Simulation summary

Calculations on triclinic C₈H₅Br₃FNO (P1̄, No. 2) with r2SCAN+rVV10 yield a distance to the next valence band of 0.12 eV.
With DFT-r2SCAN, we obtain for chalcopyrite magnesium silicon arsenide an elastic constant (C11) of 106 GPa, an elastic constant (C12) of 45.3 GPa, an elastic constant (C13) of 54.1 GPa, an elastic constant (C33) of 76.4 GPa, an elastic constant (C44) of 47.5 GPa and an elastic constant (C66) of 37.0 GPa.
Calculations on monoclinic C₁₀H₁₂Cl₂O₄ (P2₁/c, No. 14) with r2SCAN+rVV10 yield a computed band gap of 2.8 eV.
With DFT-r2SCAN, we obtain for PtGaSn (F-43m) a formation energy of -0.5 eV/atom.
Calculations on double perovskite Ba₂CoMoO₆ with r2SCAN+U yield an electron density of states mass of 6.3 m_e, an effective density of conduction states at 300 K of 4e+20 per cm³, a distance to the next conduction band of its spin of 0.18 eV, a hole mass of 5.2 m_e, a hole density of states mass of 9.0 m_e and an effective density of valence states at 300 K of 6.8e+20 per cm³.
With DFT-r2SCAN, we obtain for Li2UTi2Se6 (C2/m) a nearest neighbours (Ti–Se) of 2.63 Å, a nearest neighbours (Li–Se) of 2.68 Å and a nearest neighbours (U–Se) of 2.82 Å.
Calculations on orthorhombic Ba3 Sn12 Sr1 (Pmm2, No. 25) with DFT-r2SCAN yield a mean Bader basin volume (Ba) of 28.9 Å³, a mean Bader basin volume (Sr) of 21.9 Å³ and a mean Bader basin volume (Sn) of 33.7 Å³.
Calculations on trigonal Br9 Cr2 K3 Na1 (P3̄m1, No. 164) with r2SCAN+U+rVV10 yield an electron effective mass of 0.59 m_e.
Calculations on La2Rh4CuGa3 (P-4m2) with DFT-r2SCAN yield an elastic constant (C11) of 166 GPa, an elastic constant (C12) of 90.0 GPa, an elastic constant (C13) of 117 GPa, an elastic constant (C33) of 160 GPa, an elastic constant (C44) of 22.7 GPa and an elastic constant (C66) of 36.5 GPa.
With DFT-r2SCAN, we obtain for monoclinic Ni3 Si5 Zn1 (C2/c, No. 15) a permittivity at 633 nm (ε1) of 4.7 and a permittivity at 633 nm (ε2) of 8.0.
Calculations on monoclinic Al2 Cu1 La2 (C2/m, No. 12) with DFT-r2SCAN yield a width of hyperbolic range of 0.00 eV and a mean interband ε2 from 800 to 2500 nm of 41.
With DFT-r2SCAN, we obtain for rhombohedral In2 Ir2 Mg3 (R3̄m, No. 166) a reflectance (450 nm) of 48 %, a reflectance (550 nm) of 56 %, a reflectance (633 nm) of 58 % and a reflectance (650 nm) of 58 %.
Calculations on trigonal Cu2 Ga2 Mg1 Y1 (P3̄m1, No. 164) with DFT-r2SCAN yield a bulk modulus of 89 GPa.
Calculations on PtVTe2 (P21/c) with r2SCAN+rVV10 yield a sizes of spin moments (with spin-orbit coupling, V) of 1.69 μB.
With r2SCAN+rVV10 shifted to the HSE06 gap, we obtain for monoclinic La2 Na3 Te6 Tm1 (C2/m, No. 12) (remark: 4f levels left out) a computed onset above band gap of 0.75 eV, an onset of direct absorption at 10 per μm of 2.88 eV, a direct absorption at 589 nm of 0.00 per μm and an efficiency of an ideal solar cell 0.5 μm thick by direct absorption of 6.3 %.
With r2SCAN+rVV10, we obtain for AgRhCl4 (C2/m) a formation energy of -0.8 eV/atom.